Simulation summary

Task: estimate the r2SCAN+rVV10 result for PtPdHgIn in Pmmm.
Answer: calculated band gap 0.00 eV

Q: What does r²SCAN give for KMgCuS2 in P2/c (remark: doubtful)?
A: The hole mass (harmonic mean over directions) is 1.032 m_e.

Q: What does r²SCAN give for Al7 Ca1 Mg1 Sr1 in P-4m2 (P = 4 GPa)?
A: The density of states within about 0.4 eV of the Fermi level is 0.225 states/eV per atom.

Q: What does r²SCAN give for Au1 P1 Sr2 in R3m?
A: The bulk modulus is 33 GPa.